- fcc Fe (Fm3̄m, #225): MS2 total magnetic moment per atom 2.71 Bohr magnetons per atom; vs experimental value: Fe (fcc, Fm-3m): saturation moment per atom 2.5 μB (film, metastable fcc, epitaxial, high-spin, lattice constant 3.65 A)
- Co6PtNi (C2/m), +2.4% uniaxial strain along [100]: HISS total magnetic moment per atom 1.61 Bohr magnetons per atom
- SnCo₄ (R3̄m, #166): r2SCAN total magnetic moment per atom 1.48 Bohr magnetons per atom
- Pd₂RhFe₅ (I4/mmm, #139): SCAN+rVV10 total magnetic moment per atom 2.05 Bohr magnetons per atom